Simulation summary

HSE06 hybrid DFT run on BaSrHgGe in #216, cell parameters taken from BaSrHgSn finished: calculated smallest direct gap = 0.658 eV
r2SCAN meta-GGA run on BaSbAs2 in #12, +6.75% shear, axes [010] and [100] finished: mean distance to the nearest neighbour = 2.705 Å, shortest distance from Sb to its first shell of neighbours = 2.623 Å, longest distance from Sb to its first shell of neighbours = 2.851 Å
r2SCAN meta-GGA run on Pd4InGa5 in #8, +2.25% shear, axes [010] and [100] finished: density of states within about 0.2 eV of the Fermi level = 0.262 states/eV per atom, energy relative to the unstrained cell = 1.121 meV/atom, shear stress = 0.952 GPa
MACE-MPA-0 (machine-learned potential) run on V5Ru2Fe in #139 (remark: without LO-TO splitting) finished: highest zone-center phonon = 302 cm⁻¹
HSE06 hybrid DFT run on PbIn2SnO6 in #148, at 6 GPa finished: lattice constant a = 5.489 Å, lattice constant c = 17.17 Å, density = 7.242 g/cm³, mean distance to the nearest neighbour = 2.118 Å, shortest distance from Pb to its first shell of neighbours = 2.507 Å, longest distance from Pb to its first shell of neighbours = 2.507 Å
r2SCAN meta-GGA run on PdPtNi4B2 in #38, -0.8% (001) biaxial strain finished: volume = 10.3 Å³ per atom
HSE06 hybrid DFT run on La3AsS3 in #11, [001] axis strained uniaxially by -1.6% finished: lattice constant a = 8.170 Å, lattice constant b = 4.354 Å, lattice constant c = 11.49 Å, density = 4.849 g/cm³, mean distance to the nearest neighbour = 2.837 Å, shortest distance from La to its first shell of neighbours = 2.719 Å
TPSS run on Pb3S2Te in #164, P3m1 ordering, 17% unlike pairs (remark: doubtful: it includes the strain energy of another functional's geometry) finished: formation energy = -0.49 eV per atom